[r2SCAN with HSE06 band edges] rutile magnesium fluoride in No. 136, Au interstitial (remark: a further charge may be stable; a lower state may be missing; the carriers may be the host's own; a charge may not be stable; the guest may have taken a host atom's site): highest stable defect charge state = 3 e
[r2SCAN with HSE06 band edges] ferroelectric LiTaO3 in R3c, interstitial Cl (remark: a lower state may be missing; the guest may have taken a host atom's site; a further charge may be stable): highest stable defect charge state = 5 e
[DD-RSH-CAM] normal spinel magnesium aluminate, Pd interstitial (remark: a further charge may be stable; a lower state may be missing; the guest may have taken a host atom's site; this method missed its lab check): highest stable defect charge state = 4 e
[HSE06] monoclinic YAl3N4 in No. 8, Er substituting for Y, ordered alloy: highest stable defect charge state = 1 e, lowest stable net charge = 0.00 e
[DD-RSH-CAM] BiSbTe3 in P2/m, Pt on Sb's site, an ordered alloy (remark: a further charge may be stable; this method missed its lab check): highest stable defect charge state = 1 e, lowest stable net charge = -1 e
[DD-RSH-CAM] alpha-quartz GeO2 in P3121, Nb on Ge's site (remark: this method missed its lab check): highest stable defect charge state = 1 e, lowest stable net charge = -1 e
[DD-RSH-CAM] ferroelectric lithium niobate, K substituting for Li (remark: the carriers may be the host's own; a charge may not be stable; a further charge may be stable): highest stable defect charge state = 4 e
[DD-RSH-CAM] cubic ordered Mg0.25Zn0.75Se in No. 215, H substituting for Se, ordered alloy (remark: this method missed its lab check): highest stable defect charge state = 1 e, lowest stable net charge = -1 e